{"compound": "elemental silicon (Si)", "system": "substitutional Ti dopant (Ti_Si), charge -1, spin 1/2, about D2d symmetry, nucleus: Si with 4 Si at 2.34 to 2.36 Å, 3.87 Å from the atom with the most spin, mean of 4 alike", "method": "DD-PBE0 on HSE06 geometries", "remark": "sensitive to the k-mesh; the isotropic part lacks core polarization", "isotropic hyperfine interaction with the ²⁹Si nucleus [MHz]": -0.19, "anisotropic ²⁹Si hyperfine constant b (A∥ = a + 2b) [MHz]": -0.10}